Simulation summary

* Hf2S (space group P-3m1), Zr substituting for Hf, 1 in 18: TM (remark: doubtful: it includes the strain energy of another functional's geometry) substitution energy -0.13 eV
* triclinic Y2ZnSn (space group #2), As_Sn, 1 in 8: PET-OMAD-S (machine-learned potential) substitution energy -1.00 eV
* rhombohedral CsLaSTe (space group #160), (11-20) surface, 6.7 Å film: GGA-PBEsol E_vac − E_CBM 2.41 eV
* monoclinic HfZr2TaSe8 (space group #10), neutral V_Se (next to 2 Hf and 1 Zr), 24-atom cell: rev-vdW-DF2 DOS within ~0.4 eV of EF 0.490 states/eV per atom
* tetragonal CaCu6Si2 (space group #123), neutral Si_Cu (6-fold site), 36-atom cell: GGA-PBEsol DOS within ~0.4 eV of EF 0.300 states/eV per atom
* Sb2Se3, S_Se (site 1 of 2) in a sheet, 1 in 18: r²SCAN (remark: doubtful: the result may have an error that comes from the set-up or the analysis) E_vac − E_CBM 3.83 eV
* monoclinic Rb2Na3Br5 (space group #12): r2SCAN+D3(BJ)-ATM me* 0.36 mₑ
* tetragonal Li2O (space group #136), (101) surface, 10.0 Å film: r²SCAN surface energy γ 0.92 J/m^2
* monoclinic Cs2Po5 (space group #12), (001) surface, 5.3 Å film: HSEsol (remark: doubtful: it includes the strain energy of another functional's geometry) surface energy γ 0.17 J/m^2
* MnAl, (100) slab, about 8 Å thick (on the ordered crystal's own axes): optB86b-vdW+SOC DOS within ~0.2 eV of EF 0.788 states/eV per atom, highest spin moment of any atom 2.655 μ_B, maximum absolute m_orb over all atomic sites 0.024 μ_B
* triclinic Li5CuO4 (space group #2): HSE calculated band gap Eg 2.75 eV
* hexagonal La6RuSn2 (space group #189), (10-10) surface, 21.8 Å film: optB88-vdW DOS within ~0.2 eV of EF 1.124 states/eV per atom